formula	space group	case	functional	remark	result
rhombohedral Y3Pd2	R-3	(10-11) face, slab: large	RPBE	-	adsorption energy of O by RPBE -3.32 eV; adsorption energy of CO by RPBE -2.53 eV; adsorption energy of O less that of CO by RPBE -0.79 eV
tetragonal GdCo4Sn6	I-42m	(001) face	RPBE	-	adsorption energy of O by RPBE -0.18 eV
orthorhombic Sc2ZrCo	Pnma	(010) face	RPBE	-	adsorption energy of O by RPBE -3.16 eV
rhombohedral Fe8Al	R-3	(10-11) face, slab: large	RPBE	-	adsorption energy of O by RPBE -0.804 eV
Pd2Te3	R-3m	(0001) surface	RPBE	-	adsorption energy of O by RPBE 1.959 eV; adsorption energy of OOH by RPBE 4.24 eV; adsorption energy of O less that of OOH by RPBE -2.28 eV
TiNbB2	Amm2	(001) surface	RPBE	-	adsorption energy of O by RPBE -1.736 eV
orthorhombic MgFeGaO4	Imma	(001) face	RPBE	-	adsorption energy of O by RPBE -0.88 eV
tetragonal dimanganese boride	-	(211) face	RPBE	-	adsorption energy of O by RPBE -1.16 eV; adsorption energy of N by RPBE -1.19 eV; adsorption energy of N less that of O by RPBE -0.038 eV
cubic Cu6InO8	Fm-3m	(111) face	RPBE	-	adsorption energy of O by RPBE 2.98 eV; adsorption energy of Cl by RPBE -0.06 eV; adsorption energy of O less that of Cl by RPBE 3.04 eV
rhombohedral Li3Cd3Sn	R-3m	(0001) face, slab: large	RPBE	relaxed again to a volume 8% larger than its try's	adsorption energy of O by RPBE -0.34 eV; adsorption energy of OH by RPBE -1.34 eV; adsorption energy of O less that of OH by RPBE 1.00 eV
Ba2Pd8As	Amm2	(010) surface	RPBE	-	adsorption energy of O by RPBE 0.30 eV; adsorption energy of C by RPBE 2.84 eV; adsorption energy of C less that of O by RPBE 2.541 eV
Ti2GeC MAX phase	P63/mmc	(10-10) surface	RPBE	-	adsorption energy of O by RPBE -0.791 eV
cubic manganese metal (Mn)	P4_132	(100) face	RPBE	relaxed again to a volume 13% smaller than its try's	adsorption energy of O by RPBE -1.44 eV; adsorption energy of C by RPBE 0.84 eV; adsorption energy of C less that of O by RPBE 2.28 eV
B1 scandium mononitride	-	(100) face	RPBE	-	adsorption energy of O by RPBE 1.195 eV
monoclinic Zr2CuSb3	P2_1/m	(001) face	RPBE	-	adsorption energy of O by RPBE -0.31 eV; adsorption energy of CO by RPBE -0.72 eV; adsorption energy of O less that of CO by RPBE 0.42 eV
hexagonal Nb4GaGeC2	P-6m2	(10-10) face	RPBE	-	adsorption energy of O by RPBE -1.199 eV
ScFe6Sn6	P6/mmm	(0001) surface	RPBE	-	adsorption energy of O by RPBE 0.26 eV; adsorption energy of CO by RPBE -0.82 eV; adsorption energy of O less that of CO by RPBE 1.08 eV
cubic Cu7Ge	Fm-3m	(111) face	RPBE	relaxed again to a volume 8% larger than its try's	adsorption energy of O by RPBE 0.98 eV
tetragonal Ta5Ge3	I4/mcm	-	RPBE	−2.42 eV on another face	adsorption energy of O by RPBE -3.017 eV
TiW3B4	Pmm2	(011) surface, slab: large	RPBE	-	adsorption energy of O by RPBE -2.378 eV
trigonal iridium ditelluride (IrTe2)	P-3m1	(0001) face	RPBE	-	adsorption energy of O by RPBE 2.00 eV
tetragonal Ta3Te2	I4/mmm	(001) face	RPBE	-	adsorption energy of O by RPBE 1.65 eV
orthorhombic dicobalt silicide (Co2Si)	Pnma	(210) face, slab: large	RPBE	-	adsorption energy of O by RPBE -0.355 eV
MgZr2Cu	P4mm	(001) surface	RPBE	-	adsorption energy of O by RPBE -1.77 eV
orthorhombic rhodium monogermanide (RhGe)	Pnma	(011) face	RPBE	-	adsorption energy of O by RPBE 1.35 eV; adsorption energy of N by RPBE 1.50 eV; adsorption energy of N less that of O by RPBE 0.154 eV
rhombohedral Fe2Co2Ga	R-3m	(01-15) face	RPBE	-	adsorption energy of O by RPBE -0.389 eV
rock-salt zirconium monocarbide	-	(100) face, slab: large	RPBE	-	adsorption energy of O by RPBE -0.063 eV
Co21Sn2B6	Fm-3m	(111) surface	RPBE	-	adsorption energy of O by RPBE -0.317 eV
spinel LiTi2O4	-	(100) face	RPBE	-	adsorption energy of O by RPBE -1.11 eV; adsorption energy of Cl by RPBE -1.70 eV; adsorption energy of O less that of Cl by RPBE 0.59 eV
monoclinic Nb2S3	P2_1/m	(10-1) face, slab: large	RPBE	-	adsorption energy of O by RPBE 0.21 eV; adsorption energy of OH by RPBE 0.05 eV; adsorption energy of O less that of OH by RPBE 0.16 eV
epsilon-Cu3Sn	Pmmn	(001) face	RPBE	relaxed again to a volume 9% larger than its try's	adsorption energy of O by RPBE 1.193 eV; adsorption energy of OOH by RPBE 3.70 eV; adsorption energy of O less that of OOH by RPBE -2.51 eV
Na3BiNi2O6	C2/m	(131) surface	RPBE	relaxed again to a volume 9% larger than its try's	adsorption energy of O by RPBE 2.601 eV; adsorption energy of OOH by RPBE 3.87 eV; adsorption energy of O less that of OOH by RPBE -1.27 eV